Simulation summary

transition-state theory on r²SCAN+rVV10 predicts that TiCl4 adsorbed on a full inhibitor layer of acetic acid (bound by AcOH + OH* → C2H3O2* + H2O; 3.4 per nm²), less one molecule per cell, on amorphous SiO₂ film surface with an areal OH density of 4.1/nm² (1.45 nm² cell) (remark: not checked against measurements; one patch of a glass that a learned potential made; the slab has a lower form; with estimated vibrations) has an Arrhenius activation energy of molecular desorption at 250 °C of 0.88 eV, a log10 of the frequency factor for molecular desorption in s⁻¹ at 250 °C of 16.9, a 150 °C rate constant for desorption as the intact molecule, as log10(k/s⁻¹) of 6.4, a 250 °C rate constant for desorption as the intact molecule, as log10(k/s⁻¹) of 8.5 and a 350 °C rate constant for desorption as the intact molecule, as log10(k/s⁻¹) of 9.8.